When Sn at the Sb position (SnSb) in Sc4CSb2 [I4/mmm, No. 139] (1 of 10 replaced) is calculated with DFT (PBEsol), the substitutional energy is 0.33 eV.